Calculated properties

Task: estimate the PBEsol result for a (11-20) film of Fe<sub>2</sub>LaSi (approximately 8 Å thick, indexed in the ordered unit cell, with Ni on the outermost Fe sites).
Answer: density of electronic states g(E) within roughly 0.2 eV on either side of the Fermi level 1.043 states/eV per atom, spin polarization near E<sub>F</sub> -20.94 % and maximum local spin moment 1.483 Bohr magnetons

Task: estimate the r2SCAN result for monoclinic CaSr<sub>6</sub>Ba<sub>2</sub> (C2/m).
Answer: density of electronic states g(E) within roughly 0.2 eV on either side of the Fermi level 1.290 states/eV per atom

Q: What does r2SCAN+D3(BJ)-ATM give for the (10-10) trigonal V<sub>2</sub>RuBaO<sub>8</sub> surface (P-3m1) (14.3-Å-thick slab)?
A: The density of electronic states g(E) within roughly 0.2 eV on either side of the Fermi level is 0.268 states/eV per atom, the spin polarization near E<sub>F</sub> is 26.12 % and the maximum local spin moment is 1.403 Bohr magnetons.

Q: What does HSE06 give for the (101) tetragonal Cu<sub>4</sub>Ni<sub>2</sub>Ca surface (I4/mmm) (11.3-Å-thick slab)?
A: The density of electronic states g(E) within roughly 0.2 eV on either side of the Fermi level is 0.272 states/eV per atom.